Computed values

When gaseous Ir(MeCp)(C4H6) (name: (butadiene)(methylcyclopentadienyl)iridium) is calculated with ωB97M-V without VV10//ωB97X-D3(BJ), the dipole moment is 1.55 D. We ran HSE06 on r2SCAN geometries on an O atom (neighbours Zn at 2.03 Å (which has 4 O), In at 2.14 Å (3 O), In at 2.17 Å (5 O), In at 2.21 Å (6 O); 3.26 Å from the defect) at an O vacancy holding one H (charge 0; as H on metal; the missing O was bonded to 2 In and 2 Zn; nearest metals In at 2.0 Å, Zn at 2.0 Å, In at 2.2 Å, Zn at 2.7 Å and Ga at 3.6 Å) in non-crystalline In–Ga–Zn oxide with [In]:[Ga]:[Zn] = 5:1:6 (remark: a learned potential made the glass; this form is never the stable one in HSE06) and found that its s-orbital spin population in the atom's PAW sphere is 0.005 electrons and its p-orbital spin population in the atom's PAW sphere is 0.043 electrons. We ran r2SCAN + T-matrix on the nitrogen interstitial (N_i) in cubic boron monoarsenide (space group F-43m) (defect charge of +1) (remark: not checked against measurements; rough, as an atom is too loosely held to be harmonic) and found that its phonon frequency at the scattering resonance is 2.9 THz. When Ar interstitial at the (111) intrinsic stacking fault in cubic germanium (Ge) (space group Fd-3m) (defect charge of 0) is calculated with r2SCAN (VASP), the Q_Bader(Ar), lowest-energy fault site is -0.2 e, the d_min(Ar–Ge) at the minimum-energy site in the fault is 2.781 Å, the Bader charge on Ar in the bulk-like region far from the fault is -0.2 e, the shortest Ar–Ge bond length far from the fault is 2.660 Å and the defect relaxation volume away from the fault, in the bulk-like region is 29.8 Å^3. When H on O's site in alpha-Al2O3 (space group R-3c) (charge +1, no free-carrier scattering, 1e20 defects/cm³, averaged over directions) is calculated with PBEsol (partly with r2SCAN force constants) + T-matrix and Boltzmann transport (remark: the same calculation in r2SCAN missed its lab check on dopants that give free carriers; the defect's scattering is probably a little low), the reduction in lattice thermal conductivity at 300 K is 8.6 % and the increase in thermal resistivity at 300 K is 2.6 m K/kW. When a Ga atom (bonded to 4 O; 3.77 Å from the defect) at an O vacancy (charge +2; the missing O was bonded to 2 In, 1 Ga and 1 Zn; nearest metals In at 2.3 Å, In at 2.3 Å, Zn at 2.5 Å, Ga at 2.9 Å and In at 3.3 Å) in non-crystalline In–Ga–Zn oxide with [In]:[Ga]:[Zn] = 5:1:3 is calculated with LAK on r2SCAN geometries (remark: such values missed their lab check; a learned potential made the glass; the structure isn't a minimum in HSE06; includes a lasting rearrangement of the glass; the sign means little, as η is near 1), the quadrupole interaction constant C_Q of the ⁷¹Ga nucleus is 17.9 MHz. When an O atom (bonded to 2 Ga and 1 Zn; 2.80 Å from the defect) at an O vacancy holding one H (charge -1; as H on metal; the missing O was bonded to 2 In and 2 Zn; nearest metals Zn at 1.7 Å, Zn at 1.9 Å, In at 2.7 Å, In at 2.7 Å and Ga at 3.2 Å) in amorphous InGaZnO4 cooled from the melt at 270 K/ps is calculated with HSE06 on r2SCAN geometries (remark: such values missed their lab check; a learned potential made the glass; metals trap two of the electrons, and in HSE06 such forms are almost never as stable as charge +1; includes a lasting rearrangement of the glass), the C_Q (e²qQ/h) of ¹⁷O is 4.85 MHz. We ran DD-r2SCAN on the vacancy (VC) in diamond (carbon) (minimum-energy configuration at every charge state) (remark: the spin is unsure) and found that its algebraically smallest eigenvalue of Pij, the elastic dipole tensor, in the 0 charge state (positive if the crystal expands) is -2.8 eV, its P2 (q = 0), elastic dipole tensor eigenvalue with P1 ≤ P2 ≤ P3 (positive for expansion) is 5.7 eV and its maximum eigenvalue of the elastic dipole tensor Pij for q = 0 (positive = expansive) is 5.7 eV. When an isolated pair of neutral F and Ga atoms (lowest electronic state found, relative to the separate atoms) is calculated with scalar-relativistic CCSD(T) (remark: not checked against measurements), the interaction potential at an internuclear distance of 1 Å is 35.45 eV, the interaction potential at an internuclear distance of 1.1 Å is 17.55 eV, the interaction potential at an internuclear distance of 1.2 Å is 6.951 eV, the interaction potential at an internuclear distance of 1.3 Å is 0.792 eV, the interaction potential at an internuclear distance of 1.4 Å is -2.706 eV and the interaction potential at an internuclear distance of 1.5 Å is -4.615 eV. When the etch step *IrF3 + *F → IrF4(g) (the Ir is an adatom, and takes F from the terrace) on Ir(111) with 8.8 F per nm² on its terrace (1.02 nm² cell) is calculated with r2SCAN+rVV10 (remark: not checked against measurements; the open-shell product is less sure), the E_rxn to the isolated products is 3.20 eV, the product desorption energy is 2.66 eV and the ΔE_des of the volatile product from its most stable adsorbed configuration located is 2.72 eV. We ran r2SCAN+rVV10 on wurtzite GaN doped with 33.3% Y on the cation sites ((0001) layer biaxially strained by +1%, one Ga32Y16N48 quasirandom cell, no configurational averaging) and found that its mean qB(Ga) is 1.61 e, its mean qB(Y) is 1.98 e and its mean qB(N) is -1.73 e. We ran r2SCAN meta-GGA on the Σ11 (7 7 10)/(1 1 14)[1-10] asymmetric tilt grain boundary in bcc Mo (remark: this method missed its lab check) and found that its grain boundary energy is 2.154 J/m² and its interfacial excess volume per unit area is 0.26 Å. We ran r2SCAN-D4//ωB97X-D3(BJ) on the gas-phase dissociative ionization e⁻ + AuMe(CO) → Au(CO)⁺ + CH3 + 2 e⁻ (remark: not checked against measurements) and found that its thermodynamic threshold energy at 0 K is 11.20 eV. When substitutional S on the Se site in freestanding 1T-ZrSe2 monolayer is calculated with rev-vdW-DF2 (remark: not checked against measurements), the formation energy when neutral (from α-S and solid Se) is -0.42 eV. When Al on Zr's site next to a vacancy of O in HfZrO4 (space group Pc) (an ordered alloy, in its lowest form at each charge) is calculated with r2SCAN meta-GGA (remark: not checked against measurements), the ΔV_rel (q = -1, EF = EV) is -6.5 Å^3, the relaxation volume in charge state -1 with the Fermi level at the conduction band minimum is -8.6 Å^3, the sensitivity of the defect formation energy to biaxial tensile strain in the (001) plane, charge state -1, electron chemical potential at the VBM is 88 meV/% and the dE_f/dε (uniaxial stress ∥ [100], tensile ε > 0, q = -1, EF = E_VBM) is 31 meV/%. When the aqueous conversion of [Hg(C3H4N2)(H2O)5]²⁺ (distorted octahedral, singlet, ligand bound by 1 ring N, protonated at ring N) to [Hg(C3H4N2)(H2O)2]²⁺ (T-shaped, singlet, ligand bound by 1 ring N, protonated at ring N) (balanced by liquid water; ligand, in any protonation state: imidazole) is calculated with ωB97M-V/SMD//B3LYP-D4 with no outer waters (remark: not checked against measurements), the standard Gibbs energy change (ΔG°, 25 °C) is 3.6 kJ mol⁻¹. We ran r2SCAN meta-GGA on a freestanding (0001) thin film (t = 1.08 nm) of hexagonal osmium (Os) (space group P63/mmc) (5 atomic layers thick, [11-20] transport at 300 K, states projected onto atom-centered spheres) and found that its relative contribution of atomic layer 1 from the top to the ballistic conductance is 25.1 %, its relative contribution of atomic layer 2 from the top to the ballistic conductance is 16.6 % and its relative contribution of atomic layer 3 from the top to the ballistic conductance is 16.6 %. When Hhfac adsorbed on Rh(111) (Hhfac: hexafluoroacetylacetone (enol)) is calculated with optB88-vdW//rev-vdW-DF2 (remark: the same calculation in rev-vdW-DF2 missed its lab check on binding energies), the harmonic-oscillator adsorption free energy at 10 Pa, 200 °C is -0.48 eV, the harmonic-oscillator adsorption free energy at 10 Pa, 300 °C is -0.17 eV and the harmonic-oscillator adsorption free energy at 10 Pa, 400 °C is 0.14 eV. We ran ωB97M-V/SMD//B3LYP-D4 with no outer waters on aqueous [Ru(HO2)2(OH)2(H2O)2] (octahedral, triplet, ligand bound by 2 O, protonated at O ×2; ligand, in any protonation state: peroxide) and found that its Ru charge in Knizia's intrinsic atomic orbital scheme is 1.60 e, its average charge of one HO2 ligand from intrinsic atomic orbital analysis is -0.44 e, its mean IAO charge of the hydroxo ligands is -0.51 e, its mean IAO fragment charge per aquo ligand is 0.15 e, its most positive H atomic charge (IAO) is 0.439 e and its electron spin population at the ruthenium centre is 1.57. We ran ωB97M-V without VV10//ωB97X-D3(BJ) on gaseous Hf(NHMe)4 (name: tetrakis(methylamido)hafnium) (remark: not checked against measurements) and found that its electronic contribution to the mean static polarizability is 19.3 Å^3. When tetrakis(tert-butoxo)hafnium adsorbed on a full inhibitor layer of acetic acid (bound by AcOH → C2H3O2* + ½ H2; 7.4 per nm²) on clean tungsten (110) surface (cell footprint 1.48 nm², gas pressure set to 10 Pa) is calculated with transition-state theory on optB88-vdW//r2SCAN+rVV10 (remark: not checked against measurements; with estimated vibrations), the base-10 logarithm of the equilibrium fractional coverage of the intact adsorbate at 250 °C, without reactions is -8.0. When the surface reaction AlH(CH3)I_ads → Al(CH3)I_ads + H_ads on Al3Sc(111), Al/Sc termination is calculated with rev-vdW-DF2 (remark: this method missed its lab check), the energy barrier for the surface reaction from the adsorbed initial state is 0.03 eV and the Ea,app (from the gas-phase reactant) is -1.90 eV. We ran r2SCAN-D4//ωB97X-D3(BJ) on the process e⁻ + SnF(NH2)3 → SnF(NH2)2⁻ + NH2 (DEA, gas phase) (remark: not checked against measurements) and found that its thermodynamic threshold energy at 0 K is 0.39 eV. When the etch step *TiF2 + *O + HF(g) + HF(g) → *TiF2-F + *O-H + HF(g) (HF splitting its H-F bond over TiF2 and O, with a second HF as the proton's relay) on fluorinated rutile TiO2(110), with 5.2 terminal F and 5.2 bridging F per nm² (at a site where one Ti atom starts bonded to O at 1.86, O at 1.90, O at 1.90, O at 2.02, F at 1.97, F at 1.97 Å, 1.15 nm² cell) is calculated with HSE06-D3(BJ)//r2SCAN+rVV10 (remark: not checked against measurements; a better way to the gas may need less; sensitive to the slab's thickness; the surface is metastable, as it has a lower form), the product desorption energy is 0.30 eV. When atomic Cl on the Si-terminated tetragonal MoSi2(112) surface (1.2 Cl atoms/nm², most stable site) is calculated with BEEF-vdW on rescaled rev-vdW-DF2 geometries (remark: the same calculation in rev-vdW-DF2 missed its lab check on pure metals), the adsorption energy (Cl taken from gaseous HCl minus ½ H2, negative if exothermic) is -1.48 eV. We ran PBEsol on HSE06 geometries on the phosphorus vacancy (VP) in gallium monophosphide (GaP) (charge 0, spin 1/2, about Cs symmetry, nucleus: Ga with 4 P at 2.36 to 2.37 Å, 3.92 Å from the atom with the most spin, mean of 2 alike) (remark: this charge is never the stable one; the isotropic part lacks core polarization) and found that its A_iso(⁶⁹Ga) is 63.6 MHz and its ⁶⁹Ga anisotropic hyperfine parameter b (A∥ = a + 2b) is 3.39 MHz. We ran HISS on interstitial Fe in beta-Si3N4 (space group P63/m) (net spin 2 μB at charge 0 and 3 μB at charge -1, in a metastable form at charge 0) (remark: a lower electronic state was found; other motions may carry the capture; such barriers missed their lab check, and real ones can be far lower) and found that its Marcus barrier height for electron trapping at the defect with charge 0 is 1.30 eV. When the reaction AlCl2* + F* + SiCl4(g) → AlCl3* + SiFCl3(g) at a top Al atom (originally bonded to 5 F) on amorphous AlF3 model (1.39 nm^2 surface supercell) is calculated with r2SCAN+rVV10 (remark: not checked against measurements; a state may be metastable; one site of one small amorphous model), the ΔE_rxn for the ligand-uptake step is 0.37 eV. We ran harmonic transition-state theory on r2SCAN+rVV10//rev-vdW-DF2 on scission of SiHF3* into SiHF2* and F* on Si-terminated MnP-type RhSi(011) (cell axes ordered b < a < c) (remark: the same calculation in rev-vdW-DF2 missed its lab check on barriers; only an estimate, as no saddle converged) and found that its log10(kf/s⁻¹) at 200 °C is 13.0, its log10(kf/s⁻¹) at 300 °C is 12.8, its log10(kf/s⁻¹) at 400 °C is 12.5, its log10(k_rev/s⁻¹) at 300 °C, per site at unit coverages is 3.3 and its log10 of the fraction of gas-phase collisions with the surface that lead to reaction at 300 °C is -0.3. When the aqueous cleavage of the Ge-O bond of Ge(OH)F2-OGe(OH)3 (a cluster model of GeO2) by F⁻ (3 further explicit waters, etchant at 1 mol/L, an alternative to the lowest path found, associative path) is calculated with ωB97M-V/SMD//B3LYP-D4 (remark: this method missed its lab check), the free energy of activation ΔG_act (25 °C, max. rise from reactants or any prior minimum) is 36.8 kJ mol⁻¹. When BHCl2 → BHCl + Cl (gas phase) is calculated with CCSD(T)//ωB97X-D3(BJ) (remark: not checked against measurements), the BDE(0 K) is 5.18 eV. When one He atom in amorphous-phase HfAl2O5 (energetically preferred site in one glass model, centered 2.37 Å from the nearest atom of the unperturbed network, closest approach He–O at 2.41 Å) is calculated with PBE0-D3(BJ) on r2SCAN+rVV10 geometries (remark: not checked against measurements; a learned potential made the glass), the incorporation energy relative to the isolated gas species (negative if bound) is 0.26 eV.